First-principles data

Calculations on the (1 0 0) facet of hafnium dioxide (C2/m) (thickness t = 10.3 Å) with r2SCAN yield an E_surf of 1.22 J/m^2. With r2SCAN, we obtain for the (1 1 0) facet of Pd₂GeSi (P4mm) (thickness t = 14.5 Å) an average nearest-neighbor distance ⟨dNN⟩ of 2.478 Å, a slab thickness d between the centres of the outermost atoms of 12.45 Å and a shortest interatomic distance d_min of 2.404 Å. Calculations on the (1 1 0) facet of MnFeAl (P4/nmm) (thickness t = 7.9 Å) with PBEsol yield an average nearest-neighbor distance ⟨dNN⟩ of 2.339 Å, a slab thickness d between the centres of the outermost atoms of 6.323 Å and a shortest interatomic distance d_min of 2.189 Å. With LDA, we obtain for a freestanding sheet of MnSnSe₄ (P2/m) (1L) a magnetization M of 0.48 Bohr magnetons per atom.